{"compound": "Zr3TaC2", "space_group": "P-3m1", "method": "r²SCAN", "formation energy [eV per atom]": -0.70}
{"compound": "cubic Mn2CoCd", "space_group": "F-43m, #216", "method": "PBEsol", "remark": "not the ground state", "density ρ [g/cm3]": 8.632, "mean NN distance [Å]": 2.600, "a [Å]": 6.004, "⟨d⟩ from the Cd site to its 8 NNs [Å]": 2.600}
{"compound": "tetragonal HgSn4S2Te3", "space_group": "I4/mmm, #139", "method": "PET-OMat-S (machine-learned potential)", "formation energy [eV per atom]": -0.27}
{"compound": "triclinic BaLi2SiS3Se", "space_group": "P1, #1", "method": "SG4", "calculated E_g^dir [eV]": 2.322}
{"compound": "monoclinic BeCuGaSe3", "space_group": "Cc, #9", "system": "(001) plane strained biaxially by +1%, remaining dimensions unchanged", "method": "r²SCAN", "electron effective mass [m₀]": 0.15}
{"compound": "V4Mn5", "space_group": "I4/mmm", "method": "PET-OMat-S (machine-learned potential)", "V/N [Å³ per atom]": 11.8}
{"compound": "monoclinic Ge6S3Se2Te", "space_group": "Cm, #8", "system": "+2.4% (001) biaxial strain", "method": "PBEsol", "maximum first-shell S–neighbour separation r_max [Å]": 3.081, "out-of-plane strain normal to (001) [%]": -1.486}
{"compound": "rhombohedral ordered Ge1.5Si0.5C3", "space_group": "R3m, #160", "method": "BEEF-vdW", "N(E) within ~0.2 eV of E_F [states/eV per atom]": 0.138}
{"compound": "LuInAl2O6", "space_group": "P4/mmm", "method": "TM", "N(E) within ~0.2 eV of E_F [states/eV per atom]": 0.093}
{"compound": "triclinic C6H6In2Br2Se4", "space_group": "P-1, #2", "system": "at a pressure of 1 GPa", "method": "HSE06+D3", "density ρ [g/cm3]": 3.693, "mean NN distance [Å]": 1.491, "mean distance between the Br site and its first-shell neighbors [Å]": 1.897}
{"compound": "trigonal Ti2SiMoC4", "space_group": "P3m1, #156", "method": "MACE-MPA-0 (machine-learned potential)", "stiffness matrix element C44 [GPa]": 52.62, "Poisson's ratio (Hill)": 0.331, "polycrystalline longitudinal sound velocity [km s⁻¹]": 7.554, "polycrystalline shear wave velocity [km s⁻¹]": 3.800, "Debye temperature from elastic constants [K]": 548.0}
{"compound": "WCo2Ni", "space_group": "I-4m2", "method": "r2SCAN-L", "N(E) within ~0.2 eV of E_F [states/eV per atom]": 0.942, "average electron speed at the Fermi level [10⁵ m/s]": 2.102, "spin polarization ratio near the Fermi energy [%]": -37.72, "maximum atom-resolved spin moment [μ_B]": 1.014}
{"compound": "cubic RbVN2", "space_group": "Fd-3m, #227", "method": "HSE06", "calculated energy band gap [eV]": 1.29}
{"compound": "tetragonal Ta2MnOs", "space_group": "P4/mmm, #123", "method": "PBEsol", "formation energy [eV per atom]": -0.28}
{"compound": "monoclinic CsH3Cd2S2O10", "space_group": "C2/m, #12", "method": "PBEsol", "⟨d⟩ from the Cd site to its 4 NNs [Å]": 2.262}
{"compound": "In2Pd6B", "space_group": "Fm-3m", "method": "r²SCAN", "Poisson's ratio (Hill)": 0.402, "polycrystalline longitudinal sound velocity [km s⁻¹]": 4.409, "polycrystalline shear wave velocity [km s⁻¹]": 1.789, "Debye temperature from elastic constants [K]": 243.4}
{"compound": "Fe2PtAlC", "space_group": "P4/mmm", "system": "on the lattice of Fe2NiAlC", "method": "r²SCAN", "N(E) within ~0.2 eV of E_F [states/eV per atom]": 0.540, "spin polarization ratio near the Fermi energy [%]": -30.17, "maximum atom-resolved spin moment [μ_B]": 1.892}
{"compound": "tetragonal W2RuB2", "space_group": "P4/mbm, #127", "method": "SevenNet-0 (machine-learned potential)", "remark": "without LO-TO splitting", "highest Γ-point phonon frequency [1/cm]": 517}
{"compound": "rhombohedral H4GeNI3", "space_group": "R3, #146", "method": "r2SCAN+rVV10", "remark": "doubtful: it relaxed to a cell whose proportions differ from the given one's by over 8%", "directionally averaged hole effective mass (harmonic mean) [m₀]": 0.130, "median ħω of optical transitions [eV]": 3.470}
{"compound": "orthorhombic Pb3STe2", "space_group": "Immm, #71", "system": "-1.5% (010) biaxial strain", "method": "mTASK", "remark": "doubtful", "directionally averaged hole effective mass (harmonic mean) [m₀]": 0.137}
{"compound": "orthorhombic SrMoO3", "space_group": "Imma, #74", "system": "[100]–[001] shear strain: +6.75%", "method": "AM05+U", "N(E) within ~0.2 eV of E_F [states/eV per atom]": 0.399}
{"compound": "tetragonal Mg4NiSTe4", "space_group": "I-4, #82", "method": "PBEsol", "calculated energy band gap [eV]": 0.00}
{"compound": "CsRbPdC2", "space_group": "P3m1", "method": "HSE06", "V/N [Å³ per atom]": 28.4}
{"compound": "CoNiAgAl3", "space_group": "I4/mmm", "system": "I4/mmm order with 80% unlike pairs", "method": "r²SCAN", "V/N [Å³ per atom]": 13.0}
{"compound": "rhombohedral Ba2AuO2I", "space_group": "R-3m, #166", "method": "LDA", "lowest zone-center optical phonon frequency (negative if imaginary) [1/cm]": 45.56}
{"compound": "tetragonal SrMg2Hg2", "space_group": "I4/mmm, #139", "system": "+2.4% (100) biaxial strain", "method": "MACE-MPA-0 (machine-learned potential)", "strain energy [meV per atom]": 1.128, "average of the two in-plane principal stresses (tension taken as positive) [GPa]": 0.248}
{"compound": "SrCaIrGaO6", "space_group": "Cm", "system": "-1% uniaxial strain along [001]", "method": "PBEsol", "calculated energy band gap [eV]": 0.00}
{"compound": "monoclinic SnCd5Se3TeS2", "space_group": "Cm, #8", "system": "[010]–[100] shear strain: +4.5%", "method": "r²SCAN", "N(E) within ~0.4 eV of E_F [states/eV per atom]": 0.060, "strain energy [meV per atom]": 4.409, "shear stress τ [GPa]": 1.179}
{"compound": "AgCu2BiF8", "space_group": "I-4", "system": "-1.2% uniaxial strain along [110]", "method": "r²SCAN", "strain energy [meV per atom]": 0.699, "uniaxial normal stress (compression negative) [GPa]": -1.321}
{"compound": "tetragonal CaTl2Bi2", "space_group": "I4/mmm, #139", "method": "PET-MAD-S 1.6 (machine-learned potential)", "E − E(P63/mmc) [meV per atom]": 6.05}
{"compound": "monoclinic NiZn13", "space_group": "C2/m, #12", "method": "MACE-MPA-0 (machine-learned potential)", "V/N [Å³ per atom]": 14.5}
{"compound": "tetragonal InCrFCl2", "space_group": "P4/mmm, #123", "system": "parallel spin configuration", "method": "PBEsol", "total magnetic moment per atom [μ_B/atom]": 0.80}